Task: estimate the DFT-r2SCAN result for a Ga atom (bonded to 6 O at 1.94 to 2.18 Å) in amorphous form of InGaZnO$_{4}$ (no defects, quench #7) (remark: such values missed their lab check; a learned potential made the glass).
Answer: quadrupole coupling C_Q of ⁷¹Ga 13.1 MHz and field-gradient asymmetry η 0.73

Task: estimate the PBEsol ΔSCF on r²SCAN+rVV10 geometries result for an N atom (in C4H12N2Si; bonded to 2 C and Si) of reacted SiH2(NMe2)2 (split into C4H12N2Si (on Rh) and 2 × H (on Rh)) on clean (111) surface of rhodium (adsorbate coverage of 1.01 per nm²) (remark: not checked against measurements; other products may be lower).
Answer: core-level N 1s binding-energy shift (relative to N bonded to 2 C and Si in gaseous SiH2(NMe2)2, after adding the adsorbate-free surface's work function) -0.39 eV

Task: estimate the ωB97M-V/SMD//B3LYP-D4 with no outer waters result for [AuI$_{3}$]2− in water (trigonal planar, singlet).
Answer: HOMO energy -7.361 eV, LUMO energy (may be a diffuse state) 0.714 eV, continuum solvation energy -644.2 kJ/mol and dipole moment (about the center of mass) 2.42 D

Q: What does ωB97M-V//r²SCAN+rVV10 give for the reaction CH3(g) + H* → CH4(g) (abstraction by a radical) at a surface Si atom on hydrogen-covered 4H-SiC(11$\bar{2}$0) (surface supercell of 1.07 nm²) (remark: not checked against measurements)?
A: The adsorption energy before reaction (negative if bound) is -0.16 eV, the reaction energy (from the separated reactants to the separated products) is -0.71 eV, the reaction energy (from the separated reactants to the adsorbed products, before desorption) is -0.86 eV and the desorption energy of the gaseous product is 0.16 eV.